Computed values

compound & symmetry & method & in-plane electron mass [m_e] & density of states effective mass for electrons [m_e] & conduction band effective density of states N_c at 300 K [cm^-3] & energy difference between the first and second conduction bands [eV] & m_h* [m_e] & in-plane hole mass [m_e] \\
\hline
monoclinic TbHoCl₆ & C2 & r2SCAN+rVV10 & 1.3 & 1.8 & 6.2e+19 & 0.08 & 1.9 & 4.7 \\